Computed values

Compound  Space group  Case  Theory  Remark  Result  experimental value
FrTl2NbS4  I-42m  -  r²SCAN  -  lowest optical phonon at the zone centre (negative if imaginary) 25.36 cm⁻¹; mean electronic relative permittivity 5.035; long-wavelength refractive index (mean over directions) 2.244; birefringence (extraordinary less ordinary index) -0.326  -
rhombohedral Ca2In4SO7  R3m, No. 160  -  PBEsol  without LO-TO splitting  highest zone-center phonon frequency 556 cm-1  -
TiMo3  Immm  -  HSE03  -  volume 15 Å³/atom  -
tetragonal FeIr4  I4/m, No. 87  -  r²SCAN  not the ground state  lattice constant a 6.017 Å; lattice constant c 3.836 Å; density 19.72 g/cm³; mean distance to the nearest neighbour 2.670 Å; mean distance from Ir to its 12 nearest neighbours 2.699 Å  -
MgYAu2Cd2  P-3m1  -  r²SCAN  -  lowest optical phonon at the zone centre (negative if imaginary) 47.05 cm⁻¹  -
trigonal Ca3S2Te  P-3m1, No. 164  -2.25% isotropic strain within the (0001) plane  r²SCAN  -  strain normal to the (0001) plane 1.608 %  -
rhombohedral B2PSb  R3m, No. 160  uniaxial strain ∥ [11-20]: -1%  HSE06  -  theoretical smallest direct gap 1.734 eV  -
monoclinic Cu2AgAu  P2/m, No. 10  -  r²SCAN  -  density 12.21 g/cm³; mean distance to the nearest neighbour 2.687 Å; lattice constant a 4.589 Å; lattice constant b 2.810 Å; lattice constant c 4.875 Å; β of the conventional cell 110.9 °  -
monoclinic Mg2ZrO4  C2/m, No. 12  -  r²SCAN  -  volume 13 Å³/atom  -
rhombohedral HfSn3S5Se3  R3m, No. 160  -  mBJ  -  hole mass (harmonic mean over directions) 0.651 m_e  -
rhombohedral Bi2Sb2S3  R-3m, No. 166  -  rVV10  -  shear modulus (Hill average) 21.65 GPa; Young's modulus (Hill average) 55.18 GPa; elastic constant C11 87.98 GPa; elastic constant C12 30.40 GPa; elastic constant C13 28.12 GPa; elastic constant C33 42.42 GPa  -
tetragonal ordered Sr0.5Ca0.5Si2  I-4m2, No. 119  -  LDA  -  density of states within about 0.2 eV of the Fermi level 0.271 states/eV per atom  -
CuPtSb  F-43m  -  LDA  -  formation energy -0.2 eV/atom  -
monoclinic Ga2S3  Cc  -  M11  -  theoretical band gap 7.8 eV  band gap 3.2 eV
Na2AlF5  P4/mmm  -  WC  -  volume 14 Å³/atom  -
orthorhombic TaV2W2Mo  Amm2, No. 38  -  HSE06  -  density of states within about 0.2 eV of the Fermi level 0.650 states/eV per atom  -